Simulation summary

formula, system, method, remark, "v_doped/v_undoped (band velocity at the Fermi surface, supercell folding corrected)", "retained spectral weight (unfolded band, Fermi surface) [%]", relative Br weight in the band's Fermi-surface states [%], host band weight on the substitution site before doping (at the Fermi surface) [%]
cubic ZnS (F-43m) with Br on 3.12% of the S sites (8.0×10²⁰ cm⁻³), "periodic array of neutral dopants, at the undoped r2SCAN lattice, no spin-orbit coupling", TASK on r2SCAN geometries, not checked against measurements, 1.01, 92, 1.2, 1.7